Simulation summary

| Crystal | Symmetry | Case | Functional | Room-temperature spectral width of the acceptor emission [eV] | Huang-Rhys factor of the defect |
|---|---|---|---|---|---|
| GePBr | Pnma | Si on P's site | the study of a defect (r²SCAN+rVV10, along one configuration coordinate) | 0.33 | 14.3 |
| AgAlBeCdS4 | I-4, #82 | substitutional palladium on the silver site (PdAg) | the study of a defect (r²SCAN+rVV10, along one configuration coordinate) | 0.36 | 13.3 |